Calculated properties

wurtzite zinc oxide in P6$_{3}$mc, pair made of a Zn vacancy defect and an Ag-for-Zn substitution (Vac$_\text{Zn}$–Ag$_\text{Zn}$), charge +1, spin 1, about C1 symmetry, nucleus: O with 3 Zn at 2.02 to 2.03 Å, 3.65 Å from the atom with the most spin by hybrid DFT (HSE06) (remark: the ground state is unsure) -> isotropic ¹⁷O hyperfine constant A$_{iso}$ -25.8 MHz, ¹⁷O anisotropic HFCC A$_{aniso}$ (A∥ = A$_{iso}$ + 2A_aniso) -61.9 MHz, quadrupolar coupling constant χ of oxygen-17 -13.1 MHz, quadrupole asymmetry parameter 0.02, N↑ − N↓ in the atom's Voronoi cell 0.845 electrons, site-projected net spin of s character (PAW sphere) 0.013 electrons
c-silicon, pair made of a Se substitutional and an In substitutional (Se$_\text{Si}$–In$_\text{Si}$), charge 0, spin 1/2, about C3v symmetry, nucleus: Si with 4 Si at 2.35 to 2.36 Å, 5.82 Å from the atom with the most spin, mean of 6 alike by DD-PBE0 on HSE06 geometries (remark: probably depends on the cell's size) -> N↑ − N↓ in the atom's Voronoi cell 0.008 electrons